orthorhombic Be2FeRuSi2 (beryllium iron ruthenium silicide) [Amm2] by r2SCAN → formation energy referenced to the I4mm phases of BeRuSi and BeFeSi 32.71 meV atom⁻¹